DFT results

When Ru4Co (No. 166) ((0001)-plane biaxial strain: -2.4%) is calculated with PET-OMat-S (machine-learned potential), the strain energy is 31.87 meV/atom and the mean biaxial stress (tension positive) is -17.18 GPa.
We ran PET-OMat-S (machine-learned potential) on Mn3CoSi4 (R3) (-3% uniaxial strain along [0001]) and found that its strain energy is 11.10 meV/atom and its uniaxial normal stress (compression negative) is -10.61 GPa.
We ran DFT (PBE) on ZrHf2TiS8 (No. 21) ([001] axis strained uniaxially by +2%) and found that its strain energy is 2.313 meV/atom and its uniaxial normal stress (compression negative) is 1.619 GPa.
When Sn2Si3 (No. 44) ((100)-plane biaxial strain: -1%) is calculated with MACE-MPA-0 (machine-learned potential), the strain energy is 1.831 meV/atom and the mean biaxial stress (tension positive) is -1.135 GPa.
When Pb3STe2 (I4/mmm) (+2.4% uniaxial strain along [001], other dimensions held) is calculated with DFT (PBE), the strain energy is 5.549 meV/atom and the uniaxial normal stress (compression negative) is 2.084 GPa.
We ran MACE-MPA-0 (machine-learned potential) on MgZnSSe (No. 156) ((0001)-plane biaxial strain: -1.2%) and found that its strain energy is 2.261 meV/atom and its mean biaxial stress (tension positive) is -1.294 GPa.
We ran non-SCC DFTB (tight binding) on SiO2 (I41/amd) (+4.5% biaxial strain in the (100) plane, other dimensions held) and found that its strain energy is 64.88 meV/atom and its mean biaxial stress (tension positive) is 25.42 GPa.
When clinoenstatite-type MgGeO3 ([001] axis strained uniaxially by +2.4%) is calculated with PET-MAD-S 1.6 (machine-learned potential), the strain energy is 4.199 meV/atom and the uniaxial normal stress (compression negative) is 5.198 GPa.
When HfTi3Si4 (Pm) (-0.75% biaxial strain in the (001) plane) is calculated with PET-OMAD-S (machine-learned potential), the strain energy is 1.433 meV/atom and the mean biaxial stress (tension positive) is -2.037 GPa.
When In2GaN3 (No. 164) ((10-10)-plane biaxial strain: +1.5%) is calculated with GFN1-xTB (tight binding), the strain energy is 3.730 meV/atom and the mean biaxial stress (tension positive) is 2.991 GPa.
We ran PET-MAD-S 1.6 (machine-learned potential) on η-AuSn4 (No. 68) ((100)-plane biaxial strain: -1.2%) and found that its strain energy is 2.049 meV/atom and its mean biaxial stress (tension positive) is -1.046 GPa.
When ilmenite-type CoTiO3 ((10-10)-plane biaxial strain: +3%) is calculated with rigid-ion Morse (force field), the strain energy is 15.25 meV/atom and the mean biaxial stress (tension positive) is 7.048 GPa.
We ran vdW-DF-C09 on α-LiAlO2 ([1-100] axis strained uniaxially by +1.6%) and found that its strain energy is 2.362 meV/atom and its uniaxial normal stress (compression negative) is 5.655 GPa.
When Cd3HgS3Se (No. 6) ([001] axis strained uniaxially by -1.5%) is calculated with SevenNet-l3i5 (machine-learned potential), the strain energy is 0.788 meV/atom and the uniaxial normal stress (compression negative) is -0.603 GPa.
When zinc-blende AlP ((110)-plane biaxial strain: -2.4%) is calculated with PBE+D3(BJ), the strain energy is 13.13 meV/atom and the mean biaxial stress (tension positive) is -4.363 GPa.
When NbSbO5 (Cc) (-2.4% biaxial strain in the (001) plane) is calculated with DFT (PBE), the strain energy is 11.61 meV/atom and the mean biaxial stress (tension positive) is -6.218 GPa.